## Bi₃SiS₆(01-2) surface (No. 2)
band alignment in G0W0 (on r²SCAN's bands) results
ionisation energy by G0W0: 6.08 eV
electron affinity by G0W0 at the most stable face: 4.45 eV

## Sc2MoO6 (P321)
DFT-HSE06 results
calculated least direct gap: 3.79 eV

## AgCu16Mg8Ge7Te32 (I-42m)
r²SCAN+rVV10 results
bulk modulus: 52 GPa

## 1T-hafnium diselenide
r²SCAN+D4 results
volume: 25.7 Å³/atom

## Sm2BiO2 (I4/mmm), (102) surface
r²SCAN+rVV10 results
surface energy: 1.02 J/m2

## InPr₂Te(010) surface (No. 63)
r²SCAN+rVV10 results
surface energy: 0.54 J/m2

## Y5Ge3 (P63/mcm), (0001) surface
DFT-r2SCAN results
work function: 2.34 eV

## TiZrSe₄ (No. 10)
r²SCAN+rVV10 results
magnetic moment: 0.00 μB/atom